When Mg2AlSbO6 (R3) is calculated with hybrid DFT (HSE06), the calculated band gap is 5.2 eV. When C10H8Br2CdI2N2 (P21/c) is calculated with hybrid DFT (HSE06), the calculated band gap is 3.6 eV. We ran hybrid DFT (HSE06) on Pt2 Te3 (R-3m) and found that its calculated band gap is 0.0 eV. When O8 Pt3 Sr2 (C2/m) is calculated with hybrid DFT (HSE06), the calculated band gap is 2.8 eV.